Compound  Space group  Case  Theory  Remark  Result
InGaZnO4  P2/m  F_{i} defect, with its cations ordered, net spin 1 μB at charge 0 and 0 μB at charge -1  HSE06 hybrid DFT  such energies were too low in their lab check  vertical transition energy for radiative electron capture, initial charge state 0 0.21 eV; vertical optical ionization energy, hole to the valence band, initial charge state 0 2.81 eV
monoclinic HfO2  P21/c  Au_{i} defect, net spin 1 μB at charge +2 and 0 μB at charge +1  HISS  one charge is never the lowest (negative U); the host also self-traps holes; such values missed their lab check  vertical emission energy for recombination of a valence band hole with the defect in charge state +1 0.76 eV; vertical optical ionization energy, hole to the valence band, initial charge state +2 4.60 eV
alpha-Al2O3  R-3c  S on O's site, net spin 0 μB at charge +4 and 1 μB at charge +3  r2SCAN meta-GGA  it has rearranged away from the named sites; one charge is never the lowest (negative U); an unsure charge correction; such energies were too low in their lab check  vertical transition energy for radiative electron capture, initial charge state +4 2.26 eV; vertical absorption energy for exciting an electron from the defect at charge +3 to the conduction band 7.15 eV; vertical optical ionization energy, hole to the valence band, initial charge state +4 4.89 eV
monoclinic ZrO2  -  S_{O} defect, on the O site with 3 Zr neighbours at a mean 2.09 Å, net spin 0 μB at charge +2 and 1 μB at charge +1  HISS  it has rearranged away from the named sites; a lower electronic state was found; one charge is never the lowest (negative U); such values missed their lab check  vertical transition energy for radiative electron capture, initial charge state +2 0.64 eV; vertical absorption energy for exciting an electron from the defect at charge +1 to the conduction band 5.56 eV
β-Ga2O3  C2/m  W_{Ga} defect, on the Ga site with 6 O neighbours at a mean 2.00 Å, net spin 0 μB at charge +3 and 1 μB at charge +2  HSE06 hybrid DFT  the host also self-traps holes; such energies were too low in their lab check  vertical emission energy for recombination of a valence band hole with the defect in charge state +2 0.85 eV; vertical optical ionization energy, hole to the valence band, initial charge state +3 3.09 eV
c-In2O3  -  Cr_{In} defect, on the In site with 6 O neighbours at a mean 2.19 Å, net spin 2 μB at charge +1 and 3 μB at charge 0, in a metastable form at charge 0  DD-r2SCAN  such values missed their lab check  vertical transition energy for radiative electron capture, initial charge state +1 0.65 eV; vertical absorption energy for exciting an electron from the defect at charge 0 to the conduction band 2.88 eV
HfZrO4  Pc  Pt on Hf's site, net spin 1 μB at charge -3 and 0 μB at charge -4  HISS  it has rearranged away from the named sites; one charge is never the lowest (negative U); the host also self-traps holes; such values missed their lab check  vertical emission energy for recombination of a valence band hole with the defect in charge state -4 2.87 eV; vertical optical ionization energy, hole to the valence band, initial charge state -3 6.17 eV
zinc-blende Si0.5Ge0.5  F-43m  S_{Si} defect, an ordered alloy, net spin 0 μB at charge +2 and 1 μB at charge +1  HISS  such values missed their lab check  vertical transition energy for radiative electron capture, initial charge state +2 0.67 eV; vertical absorption energy for exciting an electron from the defect at charge +1 to the conduction band 0.74 eV; vertical emission energy for recombination of a valence band hole with the defect in charge state +1 0.61 eV; vertical optical ionization energy, hole to the valence band, initial charge state +2 0.68 eV
wurtzite AlN  -  Zr_{Al} defect, net spin 0 μB at charge +1 and 1 μB at charge 0  DD-r2SCAN  such values missed their lab check  vertical transition energy for radiative electron capture, initial charge state +1 0.73 eV; vertical absorption energy for exciting an electron from the defect at charge 0 to the conduction band 2.40 eV; vertical emission energy for recombination of a valence band hole with the defect in charge state 0 4.24 eV; vertical optical ionization energy, hole to the valence band, initial charge state +1 5.92 eV
4H-SiC  -  Pt_{Si} defect, on the hexagonal site of Si, net spin 3 μB at charge -1 and 2 μB at charge -2  DD-r2SCAN  such values missed their lab check  vertical transition energy for radiative electron capture, initial charge state -1 0.40 eV; vertical absorption energy for exciting an electron from the defect at charge -2 to the conduction band 0.92 eV; vertical emission energy for recombination of a valence band hole with the defect in charge state -2 2.58 eV; vertical optical ionization energy, hole to the valence band, initial charge state -1 3.11 eV
alpha-quartz SiO2  P3221  nearest-neighbor V_{O}–V_{Si} pair, net spin 1 μB at charge -1 and 0 μB at charge -2  DD-r2SCAN  it has rearranged away from the named sites; such values missed their lab check  vertical transition energy for radiative electron capture, initial charge state -1 3.11 eV; vertical absorption energy for exciting an electron from the defect at charge -2 to the conduction band 6.02 eV; vertical emission energy for recombination of a valence band hole with the defect in charge state -2 4.56 eV; vertical optical ionization energy, hole to the valence band, initial charge state -1 7.47 eV
cubic Y2O3  -  V_{O} defect, net spin 0 μB at charge +2 and 1 μB at charge +1  DD-r2SCAN  such values missed their lab check  vertical transition energy for radiative electron capture, initial charge state +2 2.08 eV; vertical absorption energy for exciting an electron from the defect at charge +1 to the conduction band 4.22 eV
beta-Si3N4  -  N_{i} defect, net spin 1 μB at charge -2 and 0 μB at charge -3, in a metastable form at charge -3  DD-r2SCAN  one charge is never the lowest (negative U); such values missed their lab check  vertical transition energy for radiative electron capture, initial charge state -2 0.79 eV; vertical absorption energy for exciting an electron from the defect at charge -3 to the conduction band 3.59 eV; vertical emission energy for recombination of a valence band hole with the defect in charge state -3 3.36 eV; vertical optical ionization energy, hole to the valence band, initial charge state -2 6.16 eV
diamond cubic Si  Fd-3m  Mg_{Si} defect, net spin 3 μB at charge +1 and 2 μB at charge 0  DD-r2SCAN  the spin is unsure; such values missed their lab check  vertical transition energy for radiative electron capture, initial charge state +1 0.83 eV; vertical absorption energy for exciting an electron from the defect at charge 0 to the conduction band 1.08 eV; vertical emission energy for recombination of a valence band hole with the defect in charge state 0 0.07 eV; vertical optical ionization energy, hole to the valence band, initial charge state +1 0.32 eV
diamond-cubic Ge  Fd-3m  Sb on Ge's site next to a vacancy of Ge, net spin 1 μB at charge -2 and 0 μB at charge -3  DD-r2SCAN  less sure for a partly filled level; depends on the cell's size; such values missed their lab check  vertical transition energy for radiative electron capture, initial charge state -2 0.12 eV; vertical absorption energy for exciting an electron from the defect at charge -3 to the conduction band 0.20 eV; vertical emission energy for recombination of a valence band hole with the defect in charge state -3 0.50 eV; vertical optical ionization energy, hole to the valence band, initial charge state -2 0.59 eV
hexagonal La2O3  P-3m1  Zn on La's site, net spin 2 μB at charge +1 and 1 μB at charge 0  DD-r2SCAN  the same atoms are lower as another defect; such values missed their lab check  vertical transition energy for radiative electron capture, initial charge state +1 3.67 eV
zinc-blende GaAs  -  P_{Ga} defect, net spin 0 μB at charge +2 and 1 μB at charge +1  HSE06 hybrid DFT  such energies were too low in their lab check  vertical transition energy for radiative electron capture, initial charge state +2 0.44 eV; vertical absorption energy for exciting an electron from the defect at charge +1 to the conduction band 0.82 eV; vertical emission energy for recombination of a valence band hole with the defect in charge state +1 0.53 eV; vertical optical ionization energy, hole to the valence band, initial charge state +2 0.91 eV
wurtzite GaN  -  nearest-neighbor F_{N}–V_{Ga} pair, net spin 2 μB at charge +1 and 1 μB at charge 0  HSE06 hybrid DFT  the spin is unsure; such energies were too low in their lab check  vertical transition energy for radiative electron capture, initial charge state +1 1.53 eV; vertical absorption energy for exciting an electron from the defect at charge 0 to the conduction band 2.61 eV; vertical emission energy for recombination of a valence band hole with the defect in charge state 0 0.61 eV; vertical optical ionization energy, hole to the valence band, initial charge state +1 1.68 eV